Relaxed structures from a DFT study of Mo on Al's site near the interface of amorphous Al2O3 on amorphous InGa3Zn2O8

They can include metastable forms and reference structures, such as a clean host or a free molecule. Learned potentials proposed many of the starting structures, and made any amorphous part.

A periodic cell (Al103Ga60In20MoO316Zn40, charge +1, net moment 2 μB), relaxed in HSE06:
540
Lattice="11 11 0 -11 11 0 0 0 25.3497" pbc="T T T"
Ga -2.638 3.93 0.217
O -3.138 9.363 0.218
O 7.862 9.366 0.218
Ga -2.634 14.94 0.223
O 0.268 9.899 0.274
O 0.273 20.902 0.275
In 2.528 3.898 0.404
In 2.523 14.901 0.405
O -5.399 7.193 0.692
O 5.603 7.195 0.692
Zn -3.47 11.304 0.699
Zn 7.53 11.308 0.697
Zn -7.41 11.682 0.679
Zn 3.576 11.686 0.668
Ga -1.422 9.083 0.921
Ga -5.462 16.243 0.941
Ga 5.537 16.241 0.947
Ga -1.422 20.085 0.922
Ga 3.434 7.336 0.978
Ga 3.442 18.336 0.98
O -2.057 5.486 1.135
O 3.682 5.468 1.117
O -2.057 16.494 1.142
O 3.681 16.467 1.119
In -0.028 6.19 1.231
O 1.508 7.716 1.17
O -5.21 14.187 1.197
O 5.784 14.189 1.196
In -0.026 17.191 1.232
O 1.512 18.716 1.174
O -2.018 2.854 1.591
O -2.024 13.861 1.599
O 0.341 0.995 1.738
Zn -0.069 2.882 1.66
O -7.722 10.121 1.746
O 3.273 10.125 1.739
O 0.334 11.993 1.731
O -8.031 13.307 1.674
O 2.962 13.307 1.67
Zn -0.074 13.88 1.656
Zn -9.565 9.691 1.885
Zn 1.432 9.693 1.882
O -2.027 10.539 2.139
O 8.975 10.542 2.138
O -4.725 11.354 2.193
O 6.28 11.359 2.192
O 0.735 4.488 2.342
O -1.128 7.796 2.321
O 0.737 15.484 2.337
O -1.13 18.8 2.321
Ga -4.956 13.099 2.613
Ga 6.041 13.103 2.613
O 3.927 7.823 2.744
O -5.015 5.52 2.78
Zn -2.704 6.416 2.751
O -7.07 7.816 2.752
O -5.015 16.522 2.775
Zn -2.702 17.417 2.765
O -3.757 8.003 3.092
O 7.243 8.008 3.091
Ga -0.718 11.386 3.127
Ga 10.282 11.387 3.129
Zn -2.317 3.673 3.265
Ga -5.39 7.294 3.325
Ga 5.609 7.298 3.309
Zn -2.324 14.678 3.276
Ga 3.844 9.89 3.449
Ga -7.152 9.883 3.455
In -3.717 10.008 3.467
In 7.284 10.013 3.467
Ga -8.177 13.023 3.457
Ga 2.82 13.027 3.453
O 0.367 9.842 3.585
O 0.367 20.842 3.586
O 0.948 6.739 3.895
O -3.724 13.448 3.94
O -6.35 13.548 3.854
O 7.276 13.456 3.937
O 4.648 13.551 3.853
Zn -6.229 15.582 3.893
Zn 4.766 15.588 3.901
O 0.94 17.736 3.886
Ga -0.295 8.085 3.956
Ga -0.299 19.085 3.956
Ga 1.259 4.832 4.074
O -8.131 11.363 4.142
O 2.863 11.366 4.135
Ga 1.253 15.827 4.072
O -1.002 1.839 4.278
O -2.303 5.243 4.287
Zn 2.804 7.145 4.286
O -1 12.831 4.282
O -2.312 16.245 4.303
Zn 2.794 18.14 4.286
O -5.582 9.747 4.384
O 5.414 9.763 4.379
O 1.756 2.964 4.572
O 1.753 13.963 4.572
O 3.102 5.216 4.661
O 3.094 16.217 4.66
O 8.616 10.68 4.949
O -8.046 8.917 5.012
O 2.952 8.925 5.009
O -2.39 10.673 4.952
O 5.13 7.226 5.136
Zn -9.407 10.333 5.103
Zn 1.591 10.342 5.107
O -5.856 7.209 5.153
Ga -2.698 12.519 5.21
Ga 8.3 12.524 5.206
O -0.967 8.03 5.635
Ga -5.52 13.462 5.556
Ga 5.474 13.462 5.555
O -5.095 15.266 5.611
O 5.899 15.268 5.616
O -0.973 19.03 5.632
Zn -0.296 2.912 5.847
O 0.525 4.705 5.821
O 0.514 15.703 5.813
Zn -0.301 13.91 5.856
Ga -6.39 8.839 5.956
Ga 4.61 8.858 5.95
O -4.362 12.164 6.117
O 6.639 12.169 6.115
In -3.197 4.982 6.175
In -3.192 15.979 6.205
Zn 4.814 5.861 6.396
Zn 4.799 16.86 6.429
O -2.25 2.864 6.495
In 2.442 3.87 6.508
O -2.249 13.858 6.496
In 2.431 14.873 6.509
Zn -0.256 6.343 6.578
Zn -0.26 17.341 6.58
In -1.89 9.579 6.7
In 9.112 9.581 6.699
O 0.58 10.303 6.696
O -6.953 13.45 6.734
O 4.042 13.455 6.731
O 0.586 21.301 6.697
O -6.459 10.429 6.978
O 4.539 10.446 6.976
O -3.905 9.174 7.241
O 7.095 9.184 7.226
O 0.958 2.467 7.428
O -1.833 5.737 7.444
Ga -4.692 10.818 7.37
Ga 6.306 10.826 7.374
O 0.955 13.48 7.445
O 1.306 7.067 7.508
O -1.819 16.732 7.471
O 1.313 18.069 7.478
O -4.692 17.019 7.647
O 3.634 5.093 7.724
O -4.695 5.992 7.674
Zn -9.471 11.61 7.729
O 3.606 16.092 7.738
O -6.779 8.032 7.77
O 4.225 8.055 7.766
Ga 0.85 8.768 7.785
Zn 1.506 11.612 7.753
Ga 0.853 19.761 7.78
O -2.146 11.268 8.085
O 8.857 11.269 8.09
Ga -6.556 12.924 8.442
Ga 4.439 12.932 8.438
O -0.892 8.88 8.481
In -2.962 13.218 8.481
In 8.042 13.229 8.476
O -0.89 19.859 8.473
Ga -7.131 9.768 8.646
Zn 2.903 6.726 8.663
Ga 3.867 9.792 8.65
O -4.88 12.159 8.697
O 6.124 12.18 8.692
Zn 2.852 17.692 8.701
In -4.834 7.82 8.774
In 6.181 7.831 8.761
O -8.949 9.507 8.91
O 2.046 9.527 8.906
O -7.85 11.733 8.864
O 3.151 11.741 8.872
Ga -5.558 15.835 8.93
O -3.884 14.991 9.046
Ga 5.453 15.831 8.97
O -3.871 3.988 9.123
Ga 0.376 2.723 9.195
Zn -2.244 5.153 9.209
Ga 0.363 13.739 9.211
Zn -2.22 16.118 9.234
O -1.336 3.23 9.524
O -1.353 14.219 9.54
O -5.533 9.693 9.635
O 5.485 9.71 9.611
O 0.259 0.874 9.712
O 0.256 11.877 9.701
O -6.507 14.295 9.656
O 4.481 14.302 9.652
O 1.634 3.932 9.801
Ga -1.406 10.952 9.786
Ga 9.594 10.951 9.789
Ga -1.522 7.94 9.916
O 1.592 14.948 9.86
Ga -1.511 18.908 9.908
O -6.137 6.296 9.982
O 4.859 6.296 9.956
O -3.233 7.326 9.979
O -3.232 18.327 9.977
O -0.947 6.26 10.324
Zn -9.059 11.028 10.332
Zn 1.933 11.052 10.349
O -0.954 17.236 10.378
Zn 6.299 11.254 10.549
O 2.15 6.944 10.626
Zn -4.704 11.243 10.557
O -2.784 12.017 10.568
O 8.228 12.032 10.575
O 2.088 17.893 10.635
Ga 3.086 3.333 10.83
Ga 3.074 14.346 10.831
In 0.759 5.445 11.04
O -1.224 9.49 10.997
O -1.217 20.479 10.982
In 0.706 16.384 11.199
O -8.036 9.785 11.349
O 2.994 9.81 11.331
O -8.542 12.725 11.509
O 2.448 12.744 11.518
In -1.842 2.643 11.644
Zn -3.162 6.34 11.744
Ga 4.419 6.37 11.748
In -1.845 13.589 11.688
Zn -3.179 17.301 11.734
Ga 4.441 17.353 11.78
Ga 2.207 8.306 11.909
Ga 2.19 19.256 11.893
O 0.019 3.632 11.961
O 3.547 4.658 12.05
O 3.563 15.655 12.048
O -5.663 11.998 12.086
O 5.335 12.01 12.066
O -0.026 14.53 12.078
O -2.816 15.443 12.145
O -2.776 4.481 12.178
O -4.924 6.895 12.443
O 6.059 6.901 12.418
Zn -7.274 11.079 12.545
Zn 3.681 11.163 12.524
O -0.675 1.172 12.82
Ga 1.13 1.437 12.788
O -0.701 12.037 12.828
Ga 1.074 12.522 12.8
Ga -1.153 20.068 12.819
Ga -1.157 9.134 12.853
O 3.494 7.468 12.984
O -2.502 7.859 12.974
O 0.635 8.373 13.003
O 3.492 18.461 12.987
O -2.514 18.832 12.963
O 0.62 19.308 12.984
O 0.647 5.752 13.19
O 0.673 16.628 13.298
Ga -4.791 12.831 13.433
Ga 6.193 12.836 13.417
Ga 6.733 8.237 13.539
O 1.989 11.051 13.52
Ga -4.261 8.23 13.573
O -8.99 11.013 13.55
O -2.953 13.089 13.626
O 8.037 13.123 13.615
O -4.986 14.642 13.71
O 5.966 14.646 13.673
Al -3.263 4.109 13.826
O -4.449 10.021 13.82
O 6.583 10.033 13.797
Al 0.15 15.047 13.843
Zn -6.833 15.148 13.772
Al -3.159 15.084 13.838
Zn 4.087 15.121 13.787
Mo 0.145 4.085 13.893
O 1.489 2.752 14.012
O 1.375 13.782 14.044
Al 0.726 7.133 14.292
Al 0.721 18.048 14.269
O 9.725 10.047 14.38
O -1.291 10.014 14.465
Ga 9.424 11.957 14.546
Ga -1.548 11.937 14.593
O -1.46 15.016 14.6
O -1.579 4.093 14.704
O -3.535 5.616 14.813
Al -7.252 7.496 14.83
Al 3.776 7.508 14.82
O -3.483 16.606 14.801
O 4.237 5.709 15.029
O 4.2 16.7 15.028
O -5.229 7.612 15.125
O 5.796 7.617 15.106
O -7.6 9.286 15.128
O 3.415 9.299 15.1
O -5.466 12.352 15.144
O 5.54 12.356 15.132
O 2.119 6.796 15.249
Al -8.952 10.459 15.201
Al 2.047 10.467 15.153
O -0.663 7.256 15.332
Al 6.496 10.835 15.332
O 2.098 17.812 15.283
O -0.661 18.293 15.298
Al -4.514 10.829 15.355
O 3.342 3.44 15.541
O 3.315 14.425 15.527
Al -5.088 16.8 15.642
Al -5.141 5.8 15.665
Al -2.21 17.498 15.742
O -0.442 2.005 15.764
Al -2.235 6.477 15.757
Al 1.504 13.507 15.822
Al 1.573 2.539 15.86
O 0.908 4.308 15.883
Al 2.615 5.155 15.882
O -2.92 11.372 15.928
O 8.096 11.38 15.915
O -0.429 12.905 15.883
O 0.843 15.291 15.873
Al 2.538 16.131 15.87
Al -1.025 20.009 15.868
Al -1.029 8.984 15.965
O 0.721 9.619 16.025
O -2.709 8.198 16.115
O 2.326 11.949 16.054
O -8.68 11.965 16.067
O -2.684 19.239 16.097
O 0.674 20.679 16.058
Al -6.149 13.699 16.191
Al 4.816 13.69 16.182
Al -1.127 14.571 16.383
Al -1.237 3.528 16.475
O 5.782 9.796 16.533
O -5.132 15.138 16.503
O 5.841 15.125 16.497
O -5.234 9.791 16.557
Al 4.117 9.348 16.75
Al -4.379 8.207 16.772
Al 6.651 8.224 16.758
Al -6.895 9.331 16.779
O -1.94 16.189 16.935
O -1.986 5.175 16.977
O -6.893 7.62 17.041
O 4.094 7.633 17.012
O -2.829 13.876 16.965
O 8.116 13.86 17.015
O -4.272 6.363 17.21
O -4.231 17.389 17.177
Al -3.663 4.431 17.408
Al -3.602 15.424 17.37
Al -2.951 12.215 17.489
Al 8.033 12.184 17.505
O 2.656 5.314 17.625
O -8.076 10.194 17.628
O 2.95 10.189 17.637
O 2.644 16.292 17.613
O -6.609 12.946 17.678
O 4.396 12.93 17.672
O 1.63 2.591 17.784
Al 1.205 9.619 17.763
O 1.634 13.571 17.77
Al 1.171 20.623 17.802
Al -8.232 12.019 17.938
Al 2.765 12.02 17.917
O -0.731 9.12 18.089
O -0.602 3.463 18.213
Al 2.94 6.987 18.168
O 1.475 7.956 18.241
O -0.577 14.483 18.198
Al 2.927 17.96 18.162
O 1.484 18.956 18.237
O -0.695 20.13 18.184
O -4.373 11.618 18.346
Al 1.29 4.356 18.371
O 6.619 11.593 18.353
Al 1.274 15.335 18.359
O -4.072 8.529 18.495
O 6.939 8.535 18.487
O -1.536 11.829 18.474
O 9.472 11.827 18.471
Al 0.022 12.812 18.526
Al 0.026 1.817 18.584
O 0.195 5.729 18.583
O -10.002 11.239 18.599
O 0.986 11.213 18.57
O 0.218 16.74 18.611
Al -3.654 17.833 18.949
Al -1.459 5.074 18.98
Al -3.667 6.836 18.971
Al -0.163 7.438 18.967
Al -1.437 16.071 18.963
Al -0.158 18.448 18.977
O -3.411 4.787 19.121
O -1.919 6.873 19.106
O -3.396 15.788 19.088
O -1.91 17.869 19.089
Al -5.768 12.549 19.223
Al 5.22 12.538 19.225
Al -1.44 10.264 19.332
Al 6.466 10.04 19.436
Al -4.537 10.053 19.423
Al 9.565 10.271 19.369
O -6.214 9.361 19.619
O 4.792 9.352 19.626
O -7.513 11.932 19.676
O 3.478 11.925 19.671
O 3.553 6.8 19.786
O 3.545 17.79 19.784
O 1.976 4.265 20.086
O -4.961 6.437 20.117
O 6.049 6.436 20.096
O -4.942 13.906 20.14
O 6.047 13.9 20.139
O 1.974 15.247 20.079
O -2.929 10.111 20.217
O 8.07 10.12 20.234
O 0.573 12.901 20.237
O 0.581 1.918 20.276
Al -9.91 11.165 20.5
Al 1.085 11.155 20.466
Al -4.763 15.696 20.531
Al 6.217 15.692 20.549
Al -6.016 7.841 20.619
Al 4.997 7.838 20.624
O -8.817 9.746 20.593
O 2.187 9.739 20.588
O -5.199 11.458 20.631
O 5.793 11.453 20.637
O -1.12 4.699 20.691
O 0.283 7.485 20.68
Al -7.135 10.463 20.682
Al 3.864 10.459 20.678
O -1.126 15.706 20.683
O 0.275 18.502 20.694
Al 3.041 5.508 20.844
O -0.457 10.321 20.759
Al 3.028 16.493 20.835
O -0.465 21.365 20.798
Al 1.393 14.03 21.248
Al 1.413 3.05 21.268
O 4.46 4.595 21.394
O 4.451 15.589 21.398
Al 1.818 8.156 21.536
O -4.659 8.646 21.533
O 6.355 8.636 21.533
Al -4.331 12.809 21.488
Al 6.66 12.806 21.49
Al 0.135 16.829 21.543
Al 1.812 19.155 21.54
Al 0.142 5.826 21.556
O 1.9 6.265 21.943
O -7.32 8.221 21.873
O 3.689 8.219 21.875
Al -3.29 9.595 21.877
Al 7.713 9.596 21.892
O 1.891 17.256 21.936
O -3.734 4.878 22.041
O -2.658 13.353 21.973
O 8.335 13.354 21.972
O -3.727 15.881 22.034
Al -2.052 4.217 22.149
Al -2.042 15.216 22.147
O -9.891 11.414 22.289
O 1.093 11.409 22.26
O 2.766 13.445 22.256
O -8.218 13.452 22.264
O 0.524 4.008 22.407
O 0.502 14.985 22.395
O -6.997 10.936 22.483
O 3.995 10.933 22.482
Al -0.283 10.184 22.58
Al -0.28 21.193 22.606
O -1.812 9.064 22.706
Al -6.769 14.386 22.665
Al 4.215 14.375 22.663
O -1.809 20.067 22.72
O -1.134 6.036 22.775
O -3.8 11.117 22.837
O 7.196 11.117 22.844
O -5.286 13.445 22.849
O 5.703 13.441 22.848
O -1.129 17.034 22.775
O 0.902 8.836 23.032
Al 2.561 11.819 23.038
O 0.905 19.839 23.04
Al -8.421 11.828 23.055
Al -4.353 5.777 23.443
O -5.916 6.415 23.399
O 5.089 6.413 23.399
Al -4.346 16.777 23.438
Al -1.674 7.483 23.541
Al -6.712 7.929 23.475
Al 4.29 7.926 23.477
Al -5.53 10.822 23.511
Al 5.461 10.824 23.512
Al -2.466 12.378 23.465
Al 8.532 12.382 23.467
Al -1.668 18.481 23.543
O -1.676 3.76 23.936
O -0.97 11.482 23.863
O 10.029 11.49 23.875
O -1.68 14.766 23.941
O -3.347 7.125 24.018
O -3.343 18.125 24.018
Al 0.087 3.974 24.073
O -5.527 9.155 24.113
O 5.475 9.155 24.111
Al 0.085 14.971 24.067
O -6.884 14.486 24.421
O 4.107 14.482 24.419
O -8.035 8.037 24.633
O 2.962 8.036 24.63
O -8.845 11.558 24.704
O 2.142 11.551 24.688
O -4.308 4.598 24.828
Al 1.125 8.399 24.776
Al -5.231 13.588 24.772
Al 5.759 13.59 24.771
O -4.304 15.599 24.827
Al 1.129 19.398 24.78
O -5.827 11.861 24.902
O 5.169 11.861 24.905
O -3.418 12.908 24.867
O 7.577 12.916 24.866
O 0.969 5.155 25.015
O -0.662 7.711 24.981
Al -4.351 8.199 25.047
Al 6.652 8.2 25.046
O 0.966 16.153 25.009
O -0.658 18.711 24.985
O 0.568 2.6 25.069
O 0.56 13.597 25.067
Al 0.444 0.759 25.225
Al 0.435 11.755 25.217
